Simulation summary

1. normal As-As bond with 2 extra F atoms near the Al2O3/GaAs(001) interface with As termination, interface 1 (Al2O3 on the upper As-terminated GaAs(001) face), 1.0 Å into the GaAs: HSE06 hybrid DFT (remark: one site in one model; shallow levels aren't counted; the passivant doesn't stay bonded at the defect; the defect moves or rebonds away from this site) stable charge across the gap of GaAs -2 e
2. clean (-111) face of HfO2 in the monoclinic phase, N atom (bonded to 2 C and Zr) of intact adsorbed ZrCp(NMe2)3, surface coverage 0.76 nm⁻²: HSE06 ΔSCF on r²SCAN+rVV10 geometries (remark: its lab check passed, but had no case like this) core-level N 1s binding energy (from the vacuum level of the adsorbate-free surface, calibrated to one measured line) 402.49 eV
3. SiFN(CH3)2* → N(CH3)2* + SiF* on Co/Si-terminated CoSi2(110): RPBE//rev-vdW-DF2 (remark: the surface itself rearranges) activation barrier from the adsorbed reactant 0.14 eV
4. bare silicon (001) surface with a 2×1 reconstruction, band of the twist of BH2 bonded to C and Si (one mode per cell) at the reacting site after the step BH3(g) → BH2* + H* (at the two atoms of one dimer (bare Si and bare C)), cell covering 2.4 square nanometres: r²SCAN+rVV10 (remark: not checked against measurements; the product may have lower forms) infrared intensity (per cell, field normal to the surface) 0.0 km/mol
5. surface step ZrF4* + SiCl3* → ZrF3* + SiCl3F* at the Si-terminated (021) surface of ZrSi2 (axes c < a < b): rev-vdW-DF2 (remark: this method puts whole depositions too far uphill) reaction energy (each species adsorbed separately) 0.84 eV
6. GeSe2 glass, reaction Ge-Se + H2O → Ge-OH + H-Se of one molecule with one Ge-Se bond, averaged over 3 representative bonds: r²SCAN+rVV10 (remark: barely checked against measurements; a learned potential made the glass; probably about 0.2 eV too low, to judge by coupled cluster on molecules; at some sites a higher saddle may lie on the way) transition-state energy (relative to the free gas and the empty glass) 0.94 eV, activation barrier (from the molecule's lowest state beside the bond) 1.35 eV
7. nickel monoaluminide in Pm-3m, No. 221, K impurity, chemical potentials bounded by the elemental phases or spontaneous vacancy formation, competing compounds not considered: RPBE on r²SCAN geometries (remark: the same calculation in r2SCAN missed its lab check) equilibrium activation energy of diffusion by Al vacancies, from its most stable site (Ni-rich) 2.11 eV, equilibrium activation energy of diffusion by Al vacancies, from its most stable site (Al-rich) 3.31 eV
8. 3C-SiC in F-43m, Mn on Si's site, net spin 3 μB at charge 0 and 4 μB at charge -1: HISS mass-weighted displacement ΔQ between the charge states (0/-1) 0.95 amu^½ Å, largest displacement of an atom between the charge states (0/-1) 0.08 Å
9. (2×1)-reconstructed Ge(100) carrying one Cl on every dimer atom, etch step Br(g) → Br (on the site's own Ge), with none of the surface's bonds parted (the first reaction of Br• near the Ge-Ge dimer bond of (*Ge)2(*GeCl)GeCl), simulation cell with a 1.28 nm² cross-section parallel to the surface: RPBE//r²SCAN+rVV10 (remark: not checked against measurements; its electronic state is in doubt; without the halogen atom's spin-orbit coupling) reaction energy (from the separated reactants to the product) -0.41 eV
10. hydroxylated monoclinic ZrO2(-111), with 4.5 bridging OH per nm², surface Zr atom (bonded to 7 O; 1.6 Å below the adsorbate-free surface's top heavy atom) beside intact adsorbed acetone, coverage 0.75 per nm²: HSE06 ΔSCF on r²SCAN+rVV10 geometries (remark: its lab check passed, but had no case like this; its calibration, in a metal, may not carry over; a bond of the surface opens; less sure for a transition metal in a compound) core-level Zr 3d5/2 binding energy (from the vacuum level of the adsorbate-free surface, calibrated to one measured line) 185.86 eV
11. (100) face of MgO with no adsorbed species, one impact of a neutral 50 eV Ar atom, incident along the normal, aimed at a point 0.1 Å from the highest Mg atom, on a line that passes 0.10 Å from Mg at the top and 0.09 Å from O 2.1 Å below the top, slab at 0 K: r²SCAN molecular dynamics (remark: one trajectory, not a mean) greatest depth of the Ar (below the host's highest atom, negative above it) -0.60 Å, closest approach of the projectile to any Mg atom 1.35 Å, closest approach of the projectile to any O atom 2.21 Å, greatest recoil energy of any of the slab's Mg atoms 29.97 eV, greatest recoil energy of any of the slab's O atoms 25.93 eV
12. Ge_Ga substituent at a Ga dangling-bond site with three N back-bonds near the SiO2/polar-Al0.25Ga0.75N interfaces, in Al0.25Ga0.75N, 0.6 Å from the metal-polar Al0.25Ga0.75N(0001)/SiO2 interface (no. 1): HSE06 hybrid DFT (remark: one site in one model; this method missed its lab check) isotropic Ga-69 hyperfine coupling of the atom with the most spin (charge state -1) 3995.4 MHz
13. bare (010) surface of β-Ga2O3, reaction Ga(OiPr)3* + 3 H* (on O) → Ga vacancy holding 3 H + Ga(OiPr)3(g) at a top Ga atom (originally bonded to 3 O), simulation cell with a 1.37 nm² cross-section parallel to the surface: r²SCAN+rVV10 (remark: not checked against measurements; the surface is metastable, as it has a lower form) desorption energy of the etch product 5.02 eV
14. reaction MoCp(CO)2(NO)* → MoCp(CO)2* + NO* on Mo(110) precovered with 11.4 O per nm², 1.75 nm² of surface per periodic cell: rev-vdW-DF2 (remark: this method missed its lab check on clean surfaces' barriers; the layer has a lower arrangement that the search missed; the layer rearranges into a higher form than its reference, and a lower one may exist) energy of the transition state relative to the gas-phase reactant -2.13 eV, energy of the transition state less that on the clean surface, both relative to the gas 3.49 eV
15. reactant complex of the gas-phase oxidative addition TaHCp2 + SiH4 → TaH2(SiH3)Cp2, multiplicity = 3: r²SCAN-D4//ωB97X-D3(BJ) (remark: not checked against measurements; strong spin-orbit coupling is left out) enthalpy at 298 K relative to the separated reactants -6.4 kJ/mol
16. 5-atom iron nucleus on the surface of monolayer MoTe2, putative global minimum, unreacted with the surface: DFT (PBEsol) (remark: the same calculation in r2SCAN+rVV10 missed its lab check; an atom lies within the surface; includes the cost of raising sunken adatoms to the surface) binding energy per atom against isolated adatoms (positive if bound) -0.84 eV
17. bare WC(0001), ending in W, ordered monolayer of the phosphonic acid C18H39O3P (R-PO(OH)2 → RPO3H* + ½ H2, R = octadecyl), 4.55 molecules per nm², 1 per cell: optB88-vdW on rev-vdW-DF2 geometries (remark: this kind of calculation missed its lab check; such changes were mostly too negative; noisy by about 0.05 eV) change in work function on coating -2.86 eV
18. Ga-Zn-O in the amorphous phase (Ga:Zn at. ratio 1:1), O atom (bonded to 2 Ga and 1 Zn; 3.80 Å from the defect) at interstitial H (charge -1; as a hydroxyl; nearest metals Zn at 2.4 Å, Zn at 2.4 Å, Zn at 2.5 Å, Zn at 2.6 Å and Ga at 2.7 Å): r2SCAN meta-GGA (remark: not checked against measurements; a learned potential made the glass; metals trap two of the electrons; includes a lasting rearrangement of the glass; without the cell's charged background, about 0.2 eV higher per unit of positive charge; with the core hole its sign may differ) initial-state O 1s binding-energy shift (relative to its element's mean in the defect-free film) 0.22 eV, initial-state O 1s binding-energy shift (relative to the same atom without the defect) 0.13 eV
19. amorphous 1:2:1 indium-gallium-zinc oxide, Ga atom (bonded to 4 O; 3.97 Å from the defect) at an O vacancy holding one H (charge +1; as H on metal; the missing O was bonded to 1 In and 2 Ga; nearest metals Ga at 1.9 Å, In at 2.1 Å, Ga at 2.4 Å, Zn at 2.8 Å and In at 3.6 Å): HSE06 on r²SCAN geometries (remark: such values missed their lab check; a learned potential made the glass) quadrupole coupling C_Q of ⁷¹Ga -17.9 MHz
20. zinc-blende InSb in F-43m, interstitial Ru: r²SCAN+rVV10 with HSE06 band edges (remark: an unsure finite-size correction; a lower state may be missing; spin-orbit coupling matters here, and is left out; less sure for a partly filled d or f shell; a charge may not be stable; the guest may have taken a host atom's site; this method missed its lab check) transition level above valence band (+2/+1) 0.11 eV, transition level below conduction band (+2/+1) 0.25 eV
21. Mo(PF3)5 adsorbed on Mo/Si-terminated tetragonal MoSi2(110): r²SCAN+rVV10//rev-vdW-DF2 (remark: the same calculation in rev-vdW-DF2 missed its lab check) formation energy (against Mo(s), HF(g), PH3(g) and H2(g)) -11.70 eV
22. interstitial Zr impurity in hydrogenated silicon carbonitride dielectric (amorphous SiCN:H, [H] = 39 at.%), EF = Eg/2 above the VBM: HSE06 on r²SCAN geometries (remark: not checked against measurements; the glass is a bond-switching model; no lower charge was tried) most stable charge state 0.00 e
23. ZB AlN containing 12.5% strontium and 12.5% silicon (cation basis), stress-free, Al36Sr6Si6N48 SQS supercell, one configuration: r2SCAN meta-GGA (remark: not checked against measurements) energy relative to the wurtzite phase 30.5 meV per formula unit
24. amorphous 3:2:1 indium-gallium-zinc oxide, O atom (of a hydroxyl; neighbours Ga at 1.87 Å (which has 4 O), In at 2.18 Å (6 O); H at 1.028 Å; 1.03 Å from the defect) at interstitial H (charge +1; as a hydroxyl; nearest metals Ga at 2.3 Å, Zn at 2.5 Å, Ga at 2.7 Å, In at 2.7 Å and Ga at 3.0 Å): LAK ΔSCF on r²SCAN geometries (remark: a learned potential made the glass; without the cell's charged background, about 0.2 eV higher per unit of positive charge) core-level O 1s binding-energy shift (relative to its element's mean in the defect-free film) 1.26 eV
25. rutile SnO2 in P42/mnm, In on Sn's site next to N on O's site, charge +3, spin 1/2, about C1 symmetry, nucleus: O with 1 N at 1.34 Å and 2 Sn at 2.16 to 2.35 Å, 1.34 Å from the atom with the most spin: PBEsol on HSE06 geometries isotropic ¹⁷O hyperfine coupling a -11.5 MHz, axial ¹⁷O hyperfine coupling b (A∥ = a + 2b) -36.0 MHz, quadrupole coupling eQVzz/h of ¹⁷O -10.5 MHz, net spin on the atom (in its Voronoi cell) 0.214 electrons
26. silicon(IV) oxide, knocked-on silicon atom, 180-atom α-quartz-type supercell at 0 K, 35.7 eV transferred to a primary knock-on atom with 4 bonded O neighbors, impulse tilted approx. 3° from [11-20] and 56° from the direction toward one of them, Si atom at forward distance 4.9 Å and perpendicular distance 0.3 Å, individual trajectory: r²SCAN molecular dynamics potential energy over the perfect crystal's (at 37.46 fs) 26.46 eV, potential energy over the perfect crystal's (at 54.99 fs) 28.47 eV, potential energy over the perfect crystal's (at 83.77 fs) 27.63 eV, potential energy over the perfect crystal's (at 124.93 fs) 25.76 eV, potential energy over the perfect crystal's (at 185.52 fs) 23.28 eV, potential energy over the perfect crystal's (at 277.55 fs) 16.72 eV
27. bare tetragonal SrTiO3(001), TiO2-ended, ordered monolayer of the amine C10H6F17N (R-NH2 → RNH2*, R = 1H,1H,2H,2H-perfluorodecyl), 3.3 × 10¹⁴ molecules/cm², 1 per cell: optB88-vdW on rev-vdW-DF2 geometries (remark: this kind of calculation missed its lab check; such changes were mostly too negative) change in work function on coating (the step in the vacuum level, with no band bending) -0.47 eV
28. bare Ru(0001), Br atom (bonded to Si, and to Ru of the surface; one of 3 alike) of intact adsorbed SiBr4, coverage 0.99 per nm²: PBEsol ΔSCF on r²SCAN+rVV10 geometries (remark: not checked against measurements; at best metastable, as a reacted form is lower) core-level Br 3d5/2 binding-energy shift (relative to Br bonded to Si in gaseous SiBr4, after adding the adsorbate-free surface's work function) -1.25 eV
29. aqueous-phase scission of the zirconium–oxygen bond in Zr(OH)F2-OZr(OH)3 (a molecular model for ZrO2) by H2O2 (whose oxygen–oxygen bond stays intact), 3 additional explicit water molecules, 1 M etchant, pathway in which the metal first binds the incoming group: ωB97M-V/C-PCM//B3LYP-D4 (remark: this method missed its lab check; the change with temperature is unreliable; the metal has fewer neighbors than in many solids, so may react far more easily than its film; the metal may hold too few waters; ωB97M-V's barriers on metals are below measured ones; forms with a further bridge, which can be much lower, were left out) log10 of the Eyring rate per bond in s⁻¹ (80 °C, 1 mol/L of etchant) 1.0
30. hydroxylated h-La2O3(0001) slab carrying 10.0 OH groups per nm², band of the O-H stretch of OH bonded to Hf and La (one mode per cell) at the reacting site after the step O-H* + O-HfCl3* → (O)2HfCl2* + HCl (earlier: HfCl4 binds at O-H and loses Cl as HCl), cell covering 1.2 square nanometres: r²SCAN+rVV10 (remark: not checked against measurements; one of several forms of this termination; the product may have lower forms) infrared intensity (per cell, field normal to the surface) 12 km/mol
31. SiH3SiHSiH3 on Co/Si-terminated CoSi(100) with 13.7 preadsorbed Si atoms per nm², 1.17 nm² of surface per periodic cell: RPBE//rev-vdW-DF2 (remark: the same calculation in rev-vdW-DF2 missed its lab check on clean surfaces) formation energy (against SiH4(g) and H2(g)) -0.39 eV, change in adsorption energy from the clean surface (positive if weaker) 1.78 eV
32. glassy HfF4, reaction Hf* + 4 F* + 3 Si(CH3)3(OCH3)(g) → Hf vacancy + HfF(OCH3)3(g) + 3 SiF(CH3)3(g) at a top Hf atom (originally bonded to 6 F), simulation cell with a 1.39 nm² cross-section parallel to the surface: HSE06-D3(BJ)//r²SCAN+rVV10 (remark: r2SCAN+rVV10 missed its lab check on which materials etch; one site of one small amorphous model) overall reaction energy per atom removed 2.38 eV